Simulation summary

RPBE on rescaled r²SCAN geometries predicts that a free-standing 1.09 nm thick (112) film of NbP [I41md] (10 atomic layers, unlike faces with the top one Nb-terminated, with 3.4 O atoms/nm² adsorbed in an ordered layer on the top face) (remark: not checked against measurements) has an oxygen adsorption energy ΔE$_{ads}$ per adatom (referenced to ½ O$_{2}$, negative if favorable, without zero-point correction) of -3.77 eV.